DFT results

We ran PBEsol on Ti at the (10-11)[1-210] symmetric tilt grain boundary in hcp Ru (one solute atom per 0.66 nm²) (remark: only its sign in r2SCAN was checked against measurements) and found that its Rice-Wang change in the work of separation per solute atom (negative if embrittling) (solute left where the cleavage finds it) is -0.02 eV.
When In at the coincidence interface of Mo(110) with Al-terminated α-Al2O3(0001) (one solute atom per 0.77 nm², matched at 11:4 surface cells, rotated by 7.1°, Al2O3 strained by 2.4% and -3.9%) is calculated with RPBE (remark: the same calculation in r2SCAN missed its lab check; an idealized interface, with no sites tried inside the Al2O3; the cell's two interfaces act on each other across the thin layer), the Rice-Wang change in the work of separation per solute atom (negative if embrittling) (solute on the Mo fracture surface) is -1.67 eV.
We ran r2SCAN on P substituting for Al at the Σ11 (113)[1-10] symmetric tilt grain boundary in L12 Al3Sc (one solute atom per 1.11 nm²) (remark: not checked against measurements) and found that its Rice-Wang change in the work of separation per solute atom (negative if embrittling) (solute at its most stable site on either fracture surface) is -0.99 eV, its change in the work of separation per area (solute at its most stable site on either fracture surface) is -0.14 J/m² and its free-surface segregation energy from a substitutional site in bulk Al3Sc (negative if bound) (solute at its most stable site on either fracture surface) is -1.68 eV.
When F at the Cu(111)/TaN(0001) coincidence interface with Ta-terminated WC-type TaN (one solute per 0.66 nm² of interface, lattice-matched at 4:3 surface cells with a 30° twist, mismatch strain of -0.6% and -0.6% taken up by TaN) is calculated with PBEsol (remark: the same calculation in r2SCAN missed its lab check; an idealized interface, with no sites tried inside the TaN; the two sides sheared, so it depends on the coverage; the conductor would break within itself first), the Rice-Wang change in the work of separation per solute atom (negative if embrittling) (solute on the Cu fracture surface) is -1.70 eV.
When interstitial N at the Σ5 (310)[001] symmetric tilt grain boundary in CsCl-type NiAl (one solute atom per 0.78 nm²) is calculated with RPBE (remark: not checked against measurements), the Rice-Wang change in the work of separation per solute atom (negative if embrittling) (solute at its most stable site on either fracture surface) is -1.03 eV.
We ran RPBE on B in the symmetric tilt Σ3(112)/[1-10] GB of fcc Cu (areal solute density 1/0.63 nm⁻²) (remark: only its sign in r2SCAN was checked against measurements) and found that its Rice-Wang change in the work of separation per solute atom (negative if embrittling) (solute at its most stable site on either fracture surface) is 0.38 eV.
When Au segregant at the coincidence interface between Cu(111) and β-Si3N4(0001) (one solute per 0.50 nm² of interface, lattice-matched at 9:1 surface cells with a 0° twist, mismatch strain of -0.3% and -0.3% taken up by Si3N4) is calculated with PBEsol (remark: the same calculation in r2SCAN missed its lab check; an idealized interface, with no sites tried inside the Si3N4; the conductor would break within itself first; the fracture surfaces are metastable), the Rice-Wang change in the work of separation per solute atom (negative if embrittling) (solute on the Cu fracture surface) is -0.51 eV.
When As substituting for Si at the coincidence interface of tetragonal WSi2(110) with Si-terminated 3C-SiC(111) (one solute per 0.71 nm² of interface, lattice-matched at 4:9 surface cells with a 0.2° twist, mismatch strain of -1.7% and -2.5% taken up by SiC) is calculated with RPBE (remark: the same calculation in r2SCAN missed its lab check; an idealized interface, with no sites tried inside the SiC), the Rice-Wang change in the work of separation per solute atom (negative if embrittling) (solute on the WSi2 fracture surface) is -0.12 eV.
When S substituting for Ti at the coherent interface of C54 TiSi2(001) with O-terminated α-quartz SiO2(0001) (one solute atom per 0.59 nm², matched at 1:1 surface cells, rotated by 0.1°, SiO2 strained by -2.9% and -3.4%, with a the shortest axis and c the longest) is calculated with RPBE (remark: the same calculation in r2SCAN missed its lab check; an idealized interface, with no sites tried inside the SiO2; a lower, rearranged form isn't counted; the fracture surfaces are metastable; the host has moments that may be an artifact; the conductor would break within itself first; the bare oxygen-rich face may have a lower form), the Rice-Wang change in the work of separation per solute atom (negative if embrittling) (solute on the TiSi2 fracture surface) is -3.58 eV.
We ran PBEsol on S at the coincidence-lattice interface between Ir(111) and Si-terminated 3C-SiC(111) (one solute per 0.77 nm² of interface, lattice-matched at 4:3 surface cells with a 30° twist, mismatch strain of 1.9% and 1.9% taken up by SiC) (remark: the same calculation in r2SCAN missed its lab check; an idealized interface, with no sites tried inside the SiC; the conductor would break within itself first) and found that its Rice-Wang change in the work of separation per solute atom (negative if embrittling) (solute on the Ir fracture surface) is -3.84 eV.
We ran PBEsol on Cl at the Mo/SiO2 coincidence phase boundary, (110) plane of Mo against the O-terminated (0001) plane of α-quartz SiO2 (one solute per 1.19 nm² of interface, lattice-matched at 17:6 surface cells with a 4.7° twist, mismatch strain of -0.9% and -4.3% taken up by SiO2) (remark: the same calculation in r2SCAN missed its lab check; an idealized interface, with no sites tried inside the SiO2; the partner has distorted; the conductor would break within itself first; the fracture surfaces are metastable; the bare oxygen-rich face may have a lower form) and found that its Rice-Wang change in the work of separation per solute atom (negative if embrittling) (solute on the Mo fracture surface) is -1.97 eV.
When interstitial H at the coincidence interface of Si-terminated CoSi2(111) with two sheets of graphene (one solute atom per 1.10 nm², matched at 3:7 surface cells, rotated by 10.9°, graphene strained by 0.1% and 0.1%) is calculated with rev-vdW-DF2 (remark: the same calculation in r2SCAN missed its lab check; an idealized interface, with no sites tried inside the graphene), the Rice-Wang change in the work of separation per solute atom (negative if embrittling) (solute on the graphene fracture surface) is 1.86 eV.
When W at the Σ13 (431)[-111] symmetric tilt grain boundary in bcc Mo (one solute atom per 1.01 nm²) is calculated with r2SCAN (remark: only its sign was checked against measurements), the Rice-Wang change in the work of separation per solute atom (negative if embrittling) (solute at its most stable site on either fracture surface) is -0.01 eV and the change in the work of separation per area (solute at its most stable site on either fracture surface) is 0.00 J/m².
When S substituting for Ni at the metastable form of the coincidence interface of NiAl(110) with N-terminated wurtzite AlN(000-1) (one solute per 0.93 nm² of interface, lattice-matched at 8:11 surface cells with a 12.4° twist, mismatch strain of 3.7% and -2.7% taken up by AlN) is calculated with PBEsol (remark: the same calculation in r2SCAN missed its lab check; an idealized interface, with no sites tried inside the AlN; the clean interface may be only metastable; a lower, rearranged form isn't counted; the conductor would break within itself first; the fracture surfaces are metastable; includes a transfer of charge that parted faces wouldn't have), the Rice-Wang change in the work of separation per solute atom (negative if embrittling) (solute on the AlN fracture surface) is -2.50 eV.
When C at the Mo(110)/TaN(0001) coincidence interface with N-terminated WC-type TaN (one solute per 1.05 nm² of interface, lattice-matched at 15:14 surface cells with a 0.4° twist, mismatch strain of 1.4% and -0.7% taken up by TaN) is calculated with r2SCAN (remark: this method missed its lab check; an idealized interface, with no sites tried inside the TaN; the fracture surfaces are metastable), the Rice-Wang change in the work of separation per solute atom (negative if embrittling) (solute on the TaN fracture surface) is 1.68 eV and the change in the work of separation per area (solute on the TaN fracture surface) is 0.26 J/m².
When Cl substituting for Si at the (101) twin boundary in C54 TiSi2 (one solute atom per 0.80 nm², with a the shortest axis and c the longest) is calculated with r2SCAN (remark: not checked against measurements; the host has moments that may be an artifact), the Rice-Wang change in the work of separation per solute atom (negative if embrittling) (solute at its most stable site on either fracture surface) is -3.86 eV, the change in the work of separation per area (solute at its most stable site on either fracture surface) is -0.77 J/m² and the free-surface segregation energy from a substitutional site in bulk TiSi2 (negative if bound) (solute at its most stable site on either fracture surface) is -3.81 eV.